Computed values

formula; case; method; isotropic ⁷Li hyperfine coupling a [MHz]; axial ⁷Li hyperfine coupling b (A∥ = a + 2b) [MHz]; quadrupole coupling eQVzz/h of ⁷Li [MHz]; net spin on the atom (in its Voronoi cell) [electrons]
wurtzite AlN; titanium-lithium pair (Ti_{Al}–Li_{Al}), charge 0, spin 1/2, about Cs symmetry, nucleus: Li with 4 N at 1.94 to 2.34 Å, part of the defect, 2.34 Å from the atom with the most spin; PBEsol on HSE06 geometries; -2.99; 1.86; -0.30; 0.024